First-principles data

DFT (r2SCAN) gives a Ga atom (bonded to 4 O at 1.81 to 1.87 Å) (the lower in coupling of 2 such) in amorphous In-Ga oxide (In:Ga = 1:5) (defect-free, quenched sample 6) (remark: such values missed their lab check; a learned potential made the glass) a ⁷¹Ga C_Q of -15.5 MHz and an EFG tensor asymmetry of 0.75.

HSE06 on r2SCAN geometries gives a Ga atom (bonded to 4 O; 3.91 Å from the defect) at an O vacancy (charge +2; the missing O was bonded to 3 Ga; nearest metals Ga at 1.9 Å, Ga at 2.8 Å, Ga at 2.9 Å, Ga at 3.1 Å and Ga at 3.6 Å) in amorphous Ga-Zn oxide (Ga:Zn = 5:1) (remark: such values missed their lab check; a learned potential made the glass; includes a lasting rearrangement of the glass) a ⁷¹Ga C_Q of 19.1 MHz.

HSE06 on r2SCAN geometries predicts that a Ga atom (bonded to 5 O at 1.90 to 2.10 Å) in amorphous Ga-Zn-O with Ga:Zn = 2:1 (defect-free, quenched sample 6) (remark: such values missed their lab check; a learned potential made the glass) has a ⁷¹Ga C_Q of -6.8 MHz.

HSE06 on r2SCAN geometries gives a Ga atom (bonded to 4 O; 3.65 Å from the defect) at an O vacancy (charge 0; the missing O was bonded to 3 In; nearest metals In at 1.7 Å, In at 2.0 Å, In at 2.2 Å, In at 3.2 Å and In at 3.3 Å) in amorphous In-Ga oxide (In:Ga = 2:1) (remark: such values missed their lab check; a learned potential made the glass) a ⁷¹Ga C_Q of 10.7 MHz.

LAK on r2SCAN geometries gives a Ga atom (neighbours O at 1.80, 1.85 and 1.86 Å; H at 1.58 Å; nearest metal Zn at 2.98 Å; 1.58 Å from the defect) at an O vacancy with one H 2.4 Å away (charge -1; as H on metal; the missing O was bonded to 3 Ga; the metals nearest to the vacant site are Ga at 1.4 Å, Zn at 2.0 Å, Ga at 2.3 Å, Zn at 3.0 Å and Ga at 3.2 Å) in amorphous multicomponent oxide with In, Ga and Zn cations in a mole ratio of 1:2:1 (remark: such values missed their lab check; a learned potential made the glass; metals trap two of the electrons, and in HSE06 such forms are almost never as stable as charge +1) a ⁷¹Ga C_Q of 9.7 MHz and an EFG tensor asymmetry of 0.69.

DFT (r2SCAN) predicts that a Ga atom (bonded to 4 O; to 5 O without the defect; 3.02 Å from the defect) at interstitial H (charge +1; as a hydroxyl; nearest metals Ga at 2.4 Å, Ga at 2.6 Å, In at 2.7 Å, Ga at 2.8 Å and Ga at 3.0 Å) in amorphous multicomponent oxide with In, Ga and Zn cations in a mole ratio of 2:3:1 (remark: such values missed their lab check; a learned potential made the glass) has a ⁷¹Ga C_Q of 10.2 MHz and an EFG tensor asymmetry of 0.28.

LAK on r2SCAN geometries gives a Ga atom (bonded to 4 O; 2.43 Å from the defect) at interstitial H (charge -1; as a hydroxyl; nearest metals Ga at 2.4 Å, Ga at 2.6 Å, Zn at 2.7 Å, Ga at 2.8 Å and Ga at 2.8 Å) in amorphous Ga-Zn-O with Ga:Zn = 1:1 (remark: such values missed their lab check; a learned potential made the glass; metals trap two of the electrons) a ⁷¹Ga C_Q of 19.9 MHz.

LAK on r2SCAN geometries gives a Ga atom (bonded to 4 O; to 5 O without the defect; 3.70 Å from the defect) at an O vacancy (charge +2; the missing O was bonded to 3 In; nearest metals In at 2.0 Å, In at 2.3 Å, In at 2.4 Å, Ga at 3.1 Å and Ga at 3.4 Å) in amorphous In-Ga-Zn oxide (In:Ga:Zn = 3:2:1) (remark: such values missed their lab check; a learned potential made the glass) a ⁷¹Ga C_Q of 19.9 MHz.